KOH (space group Cmc21) by r2SCAN+rVV10, at 0 K, by one route => spontaneous polarization 15.4 μC/cm2
Pm2GeBr2 (space group R-3m) by optB86b-vdW, at 0 K, by one route => spontaneous polarization 0.0 μC/cm2
NbS2BrCl (space group P-1) by r2SCAN+rVV10, at 0 K, by one route => spontaneous polarization 0.0 μC/cm2
LaAsTe (space group Pnma) by r2SCAN+rVV10, at 0 K, by one route => spontaneous polarization 0.0 μC/cm2